Simulation summary

- saddle point for the gas-phase IrCl3 + SiH2Cl2 → Ir(SiHCl2)Cl2 + HCl silylation reaction, step 2 of the 2-step triplet mechanism: ωB97X-D3(BJ) H-Cl bond distance (bond that forms during the reaction) 1.68 Å, bond order (Mayer) of the H–Cl bond formed on going from reactants to products 0.36
- the transition state of the gas-phase protolysis MoClF3 + HF → MoF4 + HCl, triplet path: ωB97X-D3(BJ) H···Cl separation in the nascent bond 1.70 Å, Mayer's bond order for the nascent hydrogen-chlorine bond 0.35
- gas-phase encounter complex of WCl5 and SiH3OH leading to W(OSiH3)Cl4 and HCl, doublet; second reactant: a molecular model of a lone silanol, in its smallest model; surface modeled: silica: ωB97X-D3(BJ) H-Cl bond distance (bond that forms during the reaction) 2.74 Å, bond order (Mayer) of the H–Cl bond formed on going from reactants to products 0.00
- reactant-side complex (gas-phase protolysis, RuCl2(CO)3 + HI → RuClI(CO)3 + HCl), singlet state: ωB97X-D3(BJ) H-Cl bond distance (bond that forms during the reaction) 2.57 Å, bond order (Mayer) of the H–Cl bond formed on going from reactants to products 0.03
- the transition state of the gas-phase protolysis BCl(OCH3)2 + CH3OH → B(OCH3)3 + HCl, singlet path: ωB97X-D3(BJ) H···Cl separation in the nascent bond 1.82 Å, Mayer's bond order for the nascent hydrogen-chlorine bond 0.32
- transition state of the gas-phase protolysis CrO2Cl2 + CH3CH(CH3)OH → CrO2(CH3CH(CH3)O)Cl + HCl, singlet-state reaction: ωB97X-D3(BJ) H···Cl separation in the nascent bond 1.55 Å, Mayer's bond order for the nascent hydrogen-chlorine bond 0.52
- WOCl4·CH3CH(CH3)OH reactant complex preceding gas-phase protolysis to WO(CH3CH(CH3)O)Cl3 + HCl, singlet state: ωB97X-D3(BJ) H-Cl bond distance (bond that forms during the reaction) 2.83 Å, bond order (Mayer) of the H–Cl bond formed on going from reactants to products 0.00
- TiCl4·CH3C(O)OH adduct preceding gas-phase protolysis to Ti(CH3C(O)O)Cl3 and HCl, singlet state: ωB97X-D3(BJ) H-Cl bond distance (bond that forms during the reaction) 2.11 Å, bond order (Mayer) of the H–Cl bond formed on going from reactants to products 0.14
- YCl3·CH3CH(CH3)OH adduct preceding gas-phase protolysis to Y(CH3CH(CH3)O)Cl2 and HCl, singlet state: ωB97X-D3(BJ) H-Cl bond distance (bond that forms during the reaction) 3.11 Å, bond order (Mayer) of the H–Cl bond formed on going from reactants to products 0.00